crystal  system  method  remark  result
reaction CH3CH* + O* → CH3C* + OH* on the Mo(111) surface  -  optB88-vdW//rev-vdW-DF2  the same calculation in rev-vdW-DF2 missed its lab check  energy barrier measured from the isolated adsorbed reactants 0.87 eV
Si(100)-(2×1):F with F–Si–Si–F dimers  Hf atom (in Cl3Hf; bonded to 3 Cl, and to 3 F of the surface) of reacted HfCl4 (split into Cl3FHf (with F from the slab, on F) and Cl (on Si)), coverage 0.85 per nm²  HSE06 ΔSCF on r2SCAN+rVV10 geometries  its lab check passed, but had no case like this; its calibration, in a metal, may not carry over; other products may be lower; less sure for a transition metal in a compound  Hf 4f7/2 binding energy (referenced to the vacuum level of the adsorbate-free surface, calibrated to one measured line) 23.45 eV
reaction of [Zn(H2O)6]²⁺ with C3H3N2⁻ in water to give [Zn(C3H4N2)(OH)(H2O)3]⁺ and 2 H2O  ligand, in any protonation state: pyrazole  DLPNO-CCSD(T)/CBS//B3LYP-D4 plus ωB97M-V/SMD solvation with no outer waters  the same calculation in ωB97M-V/SMD missed its lab check; the method's mean absolute error on like measurements is 9.5 log units  log10 K_assoc at T = 25 °C 14.4
SiCl2CH2CHCH2(ads) → CH2CHCH2(ads) + SiCl2(ads) on mixed-terminated (Ni/Si) NiSi(111)  -  RPBE//rev-vdW-DF2  the saddle has no imaginary mode on a rigid slab  Ea from the adsorbed reactant 1.44 eV
SiH2(NHtBu)2 adsorbed on hydroxylated monoclinic ZrO2(-111), with 4.5 bridging OH per nm²  coverage 0.75 per nm², intact  r2SCAN+rVV10  a bond of the surface opens  shortest bond from adsorbate N to surface Zr 2.52 Å; shortest bond from adsorbate H to surface Zr 2.15 Å; shortest bond from adsorbate Si to surface O 1.71 Å; d_min(H···N) for O-H···N hydrogen bonds donated by the surface 1.97 Å; maximum change in Si–H bond length upon adsorption 0.132 Å; maximum change in Si–N bond length upon adsorption 0.079 Å
gas-phase reaction InMe2(NMe2) → InMe2 + NMe2  -  CCSD(T)//PBE0-D3(BJ)  not checked against measurements  ΔH_diss(298 K) of the bond 272.4 kJ mol⁻¹
amorphous In-Ga-Zn oxide (In:Ga:Zn = 2:1:2)  In atom (neighbours O at 2.10, 2.13, 2.18, 2.34 and 2.46 Å; H at 1.92 Å; nearest metal In at 3.07 Å; 1.92 Å from the defect) at an O vacancy holding two H (charge +2; as one H on metal and a hydroxyl; the missing O was bonded to 2 In and 2 Zn; nearest metals In at 2.2 Å, In at 2.6 Å, Zn at 2.7 Å, Zn at 3.0 Å and In at 3.8 Å)  r²SCAN  such values missed their lab check, which had only other elements; a learned potential made the glass; the structure isn't a minimum in HSE06  C_Q(¹¹⁵In) -215 MHz; EFG asymmetry parameter η 0.53
defect complex V_O + 2 H near the heterointerface of a monoclinic HfO2(001) film on amorphous SiO2  1.5 Å into the monoclinic HfO2 from interface 1  HSE  one site in one model  net spin moment of the cell at charge -1 1 μ_B; largest Hirshfeld atomic magnetic moment, on Hf, in charge state -1 0.51 μ_B